Simulation summary

Formula; Space group; Case; Method; Remark; Result
AlN; -; gallium–zirconium defect pair (Ga_{Al}–Zr_{Al}), charge 0, spin 1/2, about Cs symmetry, nucleus: N with 3 Al at 1.85 to 1.87 Å and 1 Zr at 2.14 Å, 2.14 Å from the atom with the most spin; hybrid DFT (HSE06); -; "¹⁴N isotropic hyperfine coupling constant -0.34 MHz; ¹⁴N dipolar HFCC A_dip (A∥ = A_iso + 2A_dip) 1.97 MHz; net unpaired spin inside the atomic Voronoi polyhedron 0.052 electrons; p-orbital spin population in the atom's PAW sphere 0.011 electrons"
Ru₂Al₃; I4/mmm; manganese at the aluminum position (Mn_{Al}), lowest-energy inequivalent site, rich limits bounded by the elemental phases or spontaneous vacancy formation, competing compounds not considered; DFT (r2SCAN); not checked against measurements; "solution energy of Mn under Ru-rich conditions, relative to bulk Mn -0.25 eV; solution energy of Mn under Al-rich conditions, relative to bulk Mn 1.03 eV"
Pd_6/SiO₂(101) (α-cristobalite, 2.4 OSiMe3 nm⁻², 2.4 OH nm⁻²); -; lowest-energy isomer identified, without surface reaction; rev-vdW-DF2; "the same calculation in r2SCAN+rVV10 missed its lab check; may include a change of the surface itself; an atom lies within the surface; rests on an intact structure that is metastable against reacting with the surface"; "energy gain per atom on clustering of isolated adatoms (positive if clustering is favorable) 0.72 eV; energy cost of splitting off one atom as an isolated adatom 1.06 eV; energy required to break up into separate 4- and 2-atom clusters on the surface 1.76 eV; energy required to break up into separate 3- and 3-atom clusters on the surface 2.38 eV"
reaction Ru(EtCp)2* → Ru(EtCp)* + (EtCp)* on Al/Ru-terminated RuAl(110); -; -; harmonic transition-state theory on rev-vdW-DF2; "this method missed its lab check on barriers; the saddle is mainly another motion than the bond's breaking"; "log10 of the forward rate constant in s⁻¹ at 200 °C -6.2; log10 of the forward rate constant in s⁻¹ at 300 °C -2.8; log10 of the forward rate constant in s⁻¹ at 400 °C -0.4; log₁₀(k_−1/s⁻¹), reverse step, per site with θ = 1 for each reacting adsorbate, T = 300 °C -19.0; base-10 logarithm of the reactive sticking coefficient at 300 °C -9.2"